At the PBE0-D3(BJ)/SMD//B3LYP-D4 level, the aqueous cleavage of the Si-N bond of Si(NH2)(OH)2-NH2 (a cluster model of silicon nitride) by water (helped by H3PO4) (3 further explicit waters, etchant at 1 mol/L, associative path) (remark: this method missed its lab check) shows a free energy at 25 °C of the third activated complex (cleavage of the Si-N bond) with the separated reactants taken as zero of -36.4 kJ/mol.
At the LC-ωPBE-D3(BJ)/SMD//B3LYP-D4 level, the aqueous cleavage of the In-Sb bond of In(OH)2(H2O)-SbH2 (a cluster model of InSb) by HCl (3 further explicit waters, etchant at 1 mol/L, its parts already together, a path on which the metal first binds the new group) (remark: this method missed its lab check; the vibrations don't confirm a saddle; includes the metal's uptake of water; the metal may hold too few waters) shows a free energy at 25 °C of the third activated complex (cleavage of the In-Sb bond) with the separated reactants taken as zero of -1.4 kJ/mol.